crystal; symmetry; system; method; remark; result
molybdenum phosphide; P-6m2, hexagonal; B_{i} migration, fastest direction: [001]; r²SCAN + harmonic transition-state theory; "not checked against measurements; most of the impurity would be trapped at vacancies, so a measured diffusivity would be lower"; "common logarithm of the diffusion constant in m² s⁻¹ at 100 °C -17.3; common logarithm of the diffusion constant in m² s⁻¹ at 400 °C -12.4; common logarithm of the diffusion constant in m² s⁻¹ at 800 °C -10.1; diffusion Ea (local Arrhenius slope, 400 °C) 0.81 eV; common logarithm of the diffusion frequency factor D₀ in m²/s at 400 °C -6.3"
Si(111) fully capped with H on top Si sites, 5.2 nm⁻² of which have been exchanged for Cl; -; one impact of a neutral 50 eV Ar atom, 0° off-normal, 0 K slab, initial line of flight 1.16 Å from Cl (2.0 Å above z = 0) and 1.16 Å from Si (0.1 Å below), depth z positive into the slab from the outermost host atom; r²SCAN molecular dynamics; one trajectory, not a mean; "kinetic energy carried by the projectile 0.8 fs into the trajectory 50.01 eV; kinetic energy carried by the projectile 5 fs into the trajectory 49.94 eV; kinetic energy carried by the projectile 9.2 fs into the trajectory 49.15 eV; kinetic energy carried by the projectile 13.5 fs into the trajectory 44.87 eV; kinetic energy carried by the projectile 18.1 fs into the trajectory 34.65 eV; kinetic energy carried by the projectile 19.1 fs into the trajectory 32.79 eV"